Calculations on wurtzite GaN with Dy on 4.17% of the cation sites (stress-free, one quasi-random Ga46Dy2N48 cell, lowest unconstrained path found for polarization reversal in 48 formula units) with r2SCAN+rVV10 (remark: 4f levels left out) yield a V$_{TS}$ per cation of 23.70 Å^3, a c/a ratio at the saddle point of 1.653 and a theoretical VBM–CBM gap (at the transition state) of 2.16 eV.
Calculations on wurtzite AlN with Be on 8.33% of the cation sites and Ge on 8.33% of the cation sites (stress-free, one quasi-random Al40Be4Ge4N48 cell, lowest unconstrained path found for polarization reversal in 48 formula units) with r2SCAN+rVV10 yield a V$_{TS}$ per cation of 20.84 Å^3, a c/a ratio at the saddle point of 1.622 and a theoretical VBM–CBM gap (at the transition state) of 3.48 eV.
Calculations on rock salt AlN with As on 4.17% of the anion sites (stress-free, Al48N46As2 cell) with r2SCAN+rVV10 yield an average volume per cation of 17.25 Å^3.
Calculations on antipolar orthorhombic (Pbca) HfO2 with Er on 6.25% of the cation sites and compensating vacancies on 1.56% of the O sites (clamped to the polar phase's (001) plane at -2% biaxial strain, in its own lowest orientation, one quasi-random Hf30Er2O63 cell) with r2SCAN+rVV10 yield an average volume per cation of 33.24 Å^3 and a mean in-plane stress (tensile positive) of -0.3 GPa.
Calculations on zinc blende ZnS (stress-free) with r2SCAN+rVV10 yield an average volume per cation of 38.69 Å^3.
With r2SCAN+rVV10, we obtain for non-centrosymmetric orthorhombic Pca21 ZrO$_2$ with S on 6.25% of the anion positions (stress-free, Zr32O60S4 cell, uniform polarization reversal with oxygen crossing the cation planes, through Pbcm) a V$_{TS}$ per cation of 34.52 Å^3 and a theoretical VBM–CBM gap (at the transition state) of 2.76 eV.
With r2SCAN+rVV10, we obtain for layered h-Al$_{0.75}$Sc$_{0.25}$N (constrained flat) doped with 4.17 cat.% Hf and with C on 4.17% of the anion sites (stress-free, one quasi-random Al34Sc12Hf2C2N46 cell) an average volume per cation of 21.71 Å^3 and a c/a axial ratio of 1.263.
With r2SCAN+rVV10, we obtain for the polar o-phase of ZrO$_2$ (Pca2₁) ((011) film at +1% biaxial strain, uniform polarization reversal through the tetragonal structure) a V$_{TS}$ per cation of 34.43 Å^3 and a theoretical VBM–CBM gap (at the transition state) of 4.74 eV.